Calculated properties

Task: estimate the PBE0-D3(BJ)//ωB97X-D3(BJ) result for gaseous Mo(acac)3⁻ (triplet, anion of: tris(acetylacetonato)molybdenum).
Answer: ΔE_elec (quintet − triplet) 0.53 eV